First-principles data

Bi(TeO₃)F (P2₁/m) / r²SCAN / mean Bi Bader volume 19.1 Å³ / mean Te Bader volume 24.1 Å³ / mean O Bader volume 17.1 Å³ / mean F Bader volume 17.2 Å³
RbAgPuSe₃ (Cmcm) / r2SCAN+rVV10 / mean Rb Bader volume 27.6 Å³ / mean Ag Bader volume 20.6 Å³ / mean Pu Bader volume 19.9 Å³ / mean Se Bader volume 33.7 Å³